Simulation summary

crystal, symmetry, system, method, remark, result
wurtzite GaN, "P6₃mc, no. 186", "H–vacancy defect pair (Hᵢ–v_N), spin-polarized, total moment 0 μB at charge state +2 and 1 μB at charge state +1", HSE, one charge is never the lowest (negative U); from an extrapolated curve; such values missed their lab check, Franck–Condon relaxation energy in charge state +1 after a vertical transition from charge state +2 1.00 eV
c-Si, -, "Sb-vacancy complex (v_Si–Sb_Si), total magnetic moment 1 μB for q = 0 and 0 μB for q = -1, metastable configuration at q = 0", HISS, the spin is unsure; may be a broken-symmetry spin state; it has rearranged away from the named sites; a lower electronic state was found; such values missed their lab check, Franck–Condon relaxation energy in charge state 0 after a vertical transition from charge state -1 0.50 eV; Franck–Condon relaxation energy in charge state -1 after a vertical transition from charge state 0 0.57 eV
sinoite (Si₂N₂O), -, "missing N atom (v_N), spin-polarized, total moment 0 μB at charge state +3 and 1 μB at charge state +2", HISS, the same atoms are lower as another defect; one charge is never the lowest (negative U); such values missed their lab check, Franck–Condon relaxation energy in charge state +3 after a vertical transition from charge state +2 2.29 eV; Franck–Condon relaxation energy in charge state +2 after a vertical transition from charge state +3 2.87 eV
alpha-quartz SiO2, P3221, "vacancy of Si, net spin 0 μB at charge 0 and 1 μB at charge -1, in a metastable form at charge -1", r²SCAN, a lower electronic state was found; one charge is never the lowest (negative U); from an extrapolated curve; such values missed their lab check, Franck–Condon relaxation energy in charge state -1 after a vertical transition from charge state 0 3.90 eV
zinc-blende Si₀.₅Ge₀.₅, "F4̄3m, no. 216", "substitutional Pd on the Si site (Pd_Si), alloy with ordered site occupancy, spin-only moment 1 μ_B at charge state +1, 0 μ_B at charge state 0", r²SCAN, the same atoms are lower as another defect; the spin is unsure; such values missed their lab check, "Franck–Condon relaxation energy in charge state +1 after a vertical transition from charge state 0 0.10 eV; Huang–Rhys factor in charge state +1, starting from the geometry of charge state 0 12; effective mode energy in charge state +1, one-dimensional +1/0 configuration coordinate 8 meV; Franck–Condon relaxation energy in charge state 0 after a vertical transition from charge state +1 0.10 eV; Huang–Rhys factor in charge state 0, starting from the geometry of charge state +1 8.7; effective mode energy in charge state 0, one-dimensional +1/0 configuration coordinate 12 meV"
monoclinic HfO2, P21/c, "Ir on Hf's site, net spin 0 μB at charge -1 and 1 μB at charge -2", DD-r2SCAN, a lower electronic state was found; one charge is never the lowest (negative U); such values missed their lab check, Franck–Condon relaxation energy in charge state -1 after a vertical transition from charge state -2 3.31 eV; Franck–Condon relaxation energy in charge state -2 after a vertical transition from charge state -1 1.72 eV
diamond-cubic Ge, Fd-3m, "O on Ge's site, net spin 0 μB at charge 0 and 1 μB at charge -1", r²SCAN, it has rearranged away from the named sites; depends on the cell's size; such values missed their lab check, "Franck–Condon relaxation energy in charge state 0 after a vertical transition from charge state -1 0.06 eV; Huang–Rhys factor in charge state 0, starting from the geometry of charge state -1 5.5; effective mode energy in charge state 0, one-dimensional 0/-1 configuration coordinate 11 meV; Franck–Condon relaxation energy in charge state -1 after a vertical transition from charge state 0 0.07 eV; Huang–Rhys factor in charge state -1, starting from the geometry of charge state 0 6.3; effective mode energy in charge state -1, one-dimensional 0/-1 configuration coordinate 12 meV"
InGaZnO4, P2/m, "interstitial F, with its cations ordered, net spin 1 μB at charge 0 and 0 μB at charge -1", DD-r2SCAN, such values missed their lab check, Franck–Condon relaxation energy in charge state 0 after a vertical transition from charge state -1 1.19 eV; Franck–Condon relaxation energy in charge state -1 after a vertical transition from charge state 0 1.95 eV
4H-SiC, "P6₃mc, no. 186", "substitutional Be on the C site (Be_C), quasi-cubic C site, spin moment 3 μB in charge state +1 and 2 μB in charge state 0", DD-r2SCAN, one charge is never the lowest (negative U); the same atoms are lower as another defect; the spin is unsure; such values missed their lab check, "Franck–Condon relaxation energy in charge state +1 after a vertical transition from charge state 0 0.47 eV; Huang–Rhys factor in charge state +1, starting from the geometry of charge state 0 8.6; effective mode energy in charge state +1, one-dimensional +1/0 configuration coordinate 49 meV; Franck–Condon relaxation energy in charge state 0 after a vertical transition from charge state +1 0.48 eV; Huang–Rhys factor in charge state 0, starting from the geometry of charge state +1 8.6; effective mode energy in charge state 0, one-dimensional +1/0 configuration coordinate 49 meV"
baddeleyite (ZrO₂), -, "missing Zr atom (v_Zr), total magnetic moment 1 μB for q = -1 and 0 μB for q = -2, metastable configuration at q = -1", HISS, one charge is never the lowest (negative U); such values missed their lab check, "Franck–Condon relaxation energy in charge state -1 after a vertical transition from charge state -2 1.73 eV; Huang–Rhys factor in charge state -1, starting from the geometry of charge state -2 55; effective mode energy in charge state -1, one-dimensional -1/-2 configuration coordinate 28 meV; Franck–Condon relaxation energy in charge state -2 after a vertical transition from charge state -1 1.72 eV; Huang–Rhys factor in charge state -2, starting from the geometry of charge state -1 44; effective mode energy in charge state -2, one-dimensional -1/-2 configuration coordinate 35 meV"
wurtzite AlN, "P6₃mc, no. 186", "substitutional Ru on the Al site (Ru_Al), spin-polarized, total moment 2 μB at charge state -1 and 3 μB at charge state -2", HISS, the spin is unsure; a lower electronic state was found; such values missed their lab check, "Franck–Condon relaxation energy in charge state -1 after a vertical transition from charge state -2 1.08 eV; Huang–Rhys factor in charge state -1, starting from the geometry of charge state -2 46; effective mode energy in charge state -1, one-dimensional -1/-2 configuration coordinate 20 meV; Franck–Condon relaxation energy in charge state -2 after a vertical transition from charge state -1 1.12 eV; Huang–Rhys factor in charge state -2, starting from the geometry of charge state -1 47; effective mode energy in charge state -2, one-dimensional -1/-2 configuration coordinate 20 meV"
β-Ga2O3, C2/m, "C on O's site, on the O site with 3 Ga neighbours at a mean 1.87 Å, net spin 0 μB at charge 0 and 1 μB at charge -1", HSE, such values missed their lab check, Franck–Condon relaxation energy in charge state 0 after a vertical transition from charge state -1 1.70 eV
beta-Si₃N₄, "P6₃/m, no. 176", "substitutional Os on the Si site (Os_Si), spin-polarized, total moment 0 μB at charge state 0 and 1 μB at charge state -1", DD-r2SCAN, such values missed their lab check, "Franck–Condon relaxation energy in charge state 0 after a vertical transition from charge state -1 0.87 eV; Huang–Rhys factor in charge state 0, starting from the geometry of charge state -1 20; effective mode energy in charge state 0, one-dimensional 0/-1 configuration coordinate 36 meV; Franck–Condon relaxation energy in charge state -1 after a vertical transition from charge state 0 0.84 eV; Huang–Rhys factor in charge state -1, starting from the geometry of charge state 0 20; effective mode energy in charge state -1, one-dimensional 0/-1 configuration coordinate 35 meV"
α-Al₂O₃, -, "substitutional Ir on the Al site (Ir_Al), spin-polarized, total moment 2 μB at charge state -2 and 1 μB at charge state -3", DD-r2SCAN, one charge is never the lowest (negative U); the spin is unsure; from an extrapolated curve; such values missed their lab check, Franck–Condon relaxation energy in charge state -3 after a vertical transition from charge state -2 3.12 eV
ordered Hf₀.₅Zr₀.₅O₂, "Pc, no. 7", "substitutional Pt on the Hf site (Pt_Hf), spin-polarized, total moment 0 μB at charge state 0 and 1 μB at charge state -1", DD-r2SCAN, such values missed their lab check, "Franck–Condon relaxation energy in charge state 0 after a vertical transition from charge state -1 1.60 eV; Huang–Rhys factor in charge state 0, starting from the geometry of charge state -1 41; effective mode energy in charge state 0, one-dimensional 0/-1 configuration coordinate 35 meV; Franck–Condon relaxation energy in charge state -1 after a vertical transition from charge state 0 1.90 eV; Huang–Rhys factor in charge state -1, starting from the geometry of charge state 0 62; effective mode energy in charge state -1, one-dimensional 0/-1 configuration coordinate 28 meV"
hexagonal La2O3, P-3m1, "interstitial H, net spin 0 μB at charge +1 and 1 μB at charge 0", r²SCAN, one charge is never the lowest (negative U); such values missed their lab check, "Franck–Condon relaxation energy in charge state +1 after a vertical transition from charge state 0 0.89 eV; Huang–Rhys factor in charge state +1, starting from the geometry of charge state 0 26; effective mode energy in charge state +1, one-dimensional +1/0 configuration coordinate 28 meV; effective mode energy in charge state 0, one-dimensional +1/0 configuration coordinate 24 meV"